Computed values

Ag1 H1 S1 (Aem2)
functional: LDA
effective mass of electrons: 0.45 m_e

zinc blende magnesium selenide, +1.12% shear strain between [001] and [110]
functional: PBEsol+D3(BJ)
effective mass of electrons: 0.19 m_e